First-principles data

When a neutral N interstitial in Y3PdZn2 in P4/mmm (24-atom cell) is calculated with HSE06 hybrid DFT, the electronic DOS in a window of about ±0.4 eV centered on the Fermi energy is 0.510 states/eV per atom.
When a phosphorus dopant on a nitrogen site (P_N) (site 3 of 6) in WNb₆CN₆ in Cm (1 in 12) is calculated with BEEF-vdW, the electronic DOS in a window of about ±0.4 eV centered on the Fermi energy is 0.167 states/eV per atom.
We ran vdW-DF2 on a titanium dopant on a zirconium site (Ti_Zr) (site 3 of 3) in Zr₅HfP₆ in C2/m (1 in 15) and found that its electronic DOS in a window of about ±0.4 eV centered on the Fermi energy is 0.547 states/eV per atom.
We ran GGA-PBEsol on a strontium dopant on a calcium site (Sr_Ca) (8-fold site) in Zn₃RhCa₃ in P1̄ (1 in 12) and found that its electronic DOS in a window of about ±0.4 eV centered on the Fermi energy is 0.605 states/eV per atom.